Simulation summary

Q: What does r2SCAN on HSE06 geometries give for S on Si's site next to Te on Si's site in diamond cubic Si (Fd-3m) (charge +1, spin 1/2, about Cs symmetry, nucleus: Si with 4 Si at 2.35 to 2.37 Å, 3.75 Å from the atom with the most spin, mean of 2 alike) (remark: probably depends on the cell's size; sensitive to the k-mesh; the isotropic part lacks core polarization)?
A: The ²⁹Si isotropic hf coupling (A_xx + A_yy + A_zz)/3 is -17.3 MHz and the anisotropic HF interaction constant b for ²⁹Si (defined by A∥ = a + 2b) is -0.88 MHz.

Q: What does DFT-LDA give for a CuInP2S6-type monolayer of CuInP2Se6 (at +4% biaxial strain, relaxed from a polar start, dipole pointing up) (remark: not checked against measurements)?
A: The VBM relative to the vacuum level above is -5.806 eV and the energy of the conduction band bottom with the top-side vacuum level set to zero is -5.042 eV.

Q: What does r²SCAN give for C_As-Te_As in CuAu-I ordered InGaAs₂ (In and Ga in alternate (001) planes (the real alloy is mostly random), charge 0, atom: Ga with 1 C at 2.00 Å, 2 As at 2.51 Å and 1 Te at 2.85 Å, 2.0 Å from the defect)?
A: The ground-state Bader charge of Ga is 0.82 e and the shift in the QTAIM atomic charge of Ga from its value in the defect-free crystal is 0.14 e.

Q: What does r²SCAN give for H at the Cu(111)/W(110) coincidence interface (areal solute density 1/1.11 nm⁻², commensurate 10:8 surface cells, θ = 5.3°, ε(W) = -0.3%, -2.3%) (remark: this method missed its lab check; an idealized interface, with no sites tried inside the W; the conductor would break within itself first)?
A: The effect of solute on work of separation, per solute atom, Rice-Wang (positive = cohesion-enhancing, negative = embrittling), Cu-side fracture surface carrying the solute is -0.45 eV and the work of separation with solute minus that without, per area (solute on the Cu side of the fracture) is -0.07 J/m².

Task: estimate the r²SCAN result for an isolated 1.5 nm thick (100) slab of triniobium aluminide (Nb₃Al) (No. 223) (slab of 11 atomic layers ending in aluminum/niobium planes on both sides) (remark: this method missed its lab check on elements' work functions; magnetic here, unlike the bulk, perhaps spuriously).
Answer: workfunction ϕ 4.20 eV

Q: What does harmonic transition-state theory on optB88-vdW//rev-vdW-DF2 give for the splitting of surface-bound HI into hydrogen and iodine adatoms on the (111) face of rhodium already carrying 3.0 PF₃ per square nanometer (slab area 1.01 × 10⁻¹⁴ cm² per cell) (remark: the same calculation in rev-vdW-DF2 missed its lab check on clean surfaces' barriers; the saddle is mainly another motion than the bond's breaking)?
A: The lg(k_fwd/s⁻¹) at 200 °C is 13.0, the lg(k_fwd/s⁻¹) at 300 °C is 13.1, the lg(k_fwd/s⁻¹) at 400 °C is 13.1 and the log₁₀(k_−1/s⁻¹), reverse step, per site with θ = 1 for each reacting adsorbate, T = 300 °C is -1.9.

Q: What does r²SCAN give for interstitial K in cubic La2O3 (Ia-3) (remark: a lower state may be missing)?
A: The unpaired electron count at charge +1 is 0.0 and the unpaired electron count at charge 0 is 1.

Task: estimate the HISS result for the point defect Co_Ti in anatase (titanium dioxide) (net spin moment: 4 μB for charge -1, 3 μB for charge -2) (remark: the host also self-traps holes; such barriers missed their lab check, and real ones can be far lower).
Answer: classical barrier to hole trapping by the defect in charge state -2, from configuration-coordinate curves 0.77 eV and ΔE_b for h⁺ capture (Marcus), initial charge state -2 0.69 eV

Task: estimate the r2SCAN ΔSCF on HSE06+D3(BJ) geometries result for an S atom (bonded to 3 Mo at 2.36 to 2.37 Å; 3.2 Å from the defect's centre; 1.5 Å into the monolayer MoS2 from the other interface) at an S vacancy (charge -1; spin moment 1 μB; 1.6 Å into the monolayer MoS2 from the interface) in a stack of amorphous Al2O3 on monolayer MoS2 (remark: atoms' shifts narrowly missed their lab check; one small model of the interface; the mean of any spin-split line).
Answer: sulfur 2p binding-energy shift relative to the mean line inside defect-free monolayer MoS₂ -0.49 eV

Q: What does harmonic transition-state theory on RPBE//rev-vdW-DF2 give for the reaction Mo(CH2CHCH2)Cp(CO)2* → Mo(CH2CHCH2)Cp(CO)* + CO* on Mo(110) precovered with 4.6 O per nm² (slab area 1.75 × 10⁻¹⁴ cm² per cell) (remark: may be too fast, as any rise to the separated fragments isn't counted)?
A: The lg(k_fwd/s⁻¹) at 200 °C is 9.1, the lg(k_fwd/s⁻¹) at 300 °C is 9.8 and the lg(k_fwd/s⁻¹) at 400 °C is 10.2.

Task: estimate the r2SCAN+rVV10 result for polar orthorhombic (Pca21) HfO2 with Mg on 6.25% of the cation sites and Mo on 6.25% of the cation sites (stress-free, one quasi-random Hf28Mg2Mo2O64 cell).
Answer: average effective coordination number of Mg 6.1, mean bond length around Mg 2.135 angstrom, average effective coordination number of Hf 6.6, mean bond length around Hf 2.124 angstrom, average effective coordination number of Mo 6.1 and mean bond length around Mo 1.961 angstrom

Q: What does optB86b-vdW give for a stack of MoSe2, MoSe2 and WSe2 (bottom to top) in AbA CaC BcB stacking (site letters run upward, cations lowercase and anions uppercase, layers constrained to equal in-plane lattice constants) (remark: not checked against measurements; sensitive to the choice of valence shells)?
A: The interlayer binding energy per unit area per interface is 24.95 meV/Å².

Task: estimate the r2SCAN-D4/SMD//B3LYP-D4 result for the aqueous cleavage of the Si-N bond of Si(NHSiH3)F2-NHSiH3 (a cluster model of silicon nitride) by HF with HCl (3 further explicit waters, etchant at 1 mol/L, its parts already together, associative path) (remark: this method missed its lab check).
Answer: G(reactant complex) − G(separated reactants) at 25 °C 25.0 kJ mol⁻¹, Gibbs energy of activation for TS1 measured from the separated reactants (Si-F formation and H transfer, 25 °C) 39.4 kJ mol⁻¹, relative Gibbs energy of intermediate 1 (adduct, 25 °C, separated reactants = 0) -15.6 kJ mol⁻¹, ΔG of the second intermediate vs. separated reactants (adduct, 25 °C) -15.1 kJ mol⁻¹, relative Gibbs energy of TS2 (2 H transfers, 25 °C, separated reactants = 0) -6.2 kJ mol⁻¹ and G_rel of the 3rd intermediate (adduct, T = 25 °C, zero at isolated reactants) -11.4 kJ mol⁻¹

Q: What does r2SCAN+rVV10 give for a CuInP₂S₆-type CuAlP₂Se₆ monolayer (fixed-lattice uniform reversal) (remark: not checked against measurements)?
A: The polarization switching barrier is 55.90 meV per 10-atom cell.

Task: estimate the r2SCAN on HSE06 geometries result for Nb_Zr-Y_Zr in baddeleyite (zirconia) (charge -1, spin 1/2, about C1 symmetry, nucleus: O with 1 Zr at 2.01 Å, 1 Nb at 2.03 Å and 1 Y at 2.29 Å, 2.03 Å from the atom with the most spin).
Answer: ¹⁷O quadrupolar coupling constant C_Q -1.65 MHz and net spin within the atom's Voronoi cell 0.034 electrons

Q: What does r2SCAN on HSE06 geometries give for the point defect Ca_Si in 4H-silicon carbide (No. 186) (4H polytype, charge 0, spin 1, on the quasi-cubic site of Si, about Cs symmetry, nucleus: C with 4 Si at 1.87 to 1.90 Å, 2.78 Å from the atom with the most spin, mean of 2 alike) (remark: in a test radical the isotropic part was over 25% off the all-electron value)?
A: The isotropic HFCC for ¹³C is 10.3 MHz and the ¹³C anisotropic hyperfine parameter b (A∥ = a + 2b) is 2.95 MHz.